Calculated properties

r2SCAN predicts that Bi1 Ga5 In5 in P-6m2 has a mean Bader basin volume (In) of 26.2 Å³, a mean Bader basin volume (Ga) of 19.9 Å³ and a mean Bader basin volume (Bi) of 35.1 Å³.

r2SCAN gives Pr3Pd6Sb5 in Pmmn a mean Bader basin volume (Pr) of 21.1 Å³, a mean Bader basin volume (Pd) of 20.3 Å³ and a mean Bader basin volume (Sb) of 24.7 Å³.